Calculated properties

crystal  space group  method  calculated excess of the smallest direct bandgap over the fundamental bandgap at the DD-RSH-CAM level [eV]
monoclinic tetraarsenic pentasulfide (As4S5)  P2_1  DD-RSH-CAM with spin-orbit coupling  0.13
triclinic potassium metaarsenate (KAsO3)  P-1  DD-RSH-CAM with spin-orbit coupling  0.00
tetragonal CaCdS4Zn2  I-42m  DD-RSH-CAM with spin-orbit coupling  0.00
wurtzite magnesium telluride  P6_3mc  DD-RSH-CAM with spin-orbit coupling  0.00
trigonal ordered Hg0.5Cd0.5S  P3m1  DD-RSH-CAM with spin-orbit coupling  0.00
rock-salt barium oxide  -  DD-RSH-CAM with spin-orbit coupling  0.00
chalcopyrite zinc germanium arsenide  -  DD-RSH-CAM with spin-orbit coupling  0.00
orthorhombic Be2Te3Zn  Imm2  DD-RSH-CAM with spin-orbit coupling  0.52